- BaMg2NiH8 in R-3m: r2SCAN+rVV10 highest magnetic moment on any atom 0.91 μ_B, magnetization 0.00 T, energy gain of the FM state over the most stable alternative spin configuration -118.2 meV per magnetic atom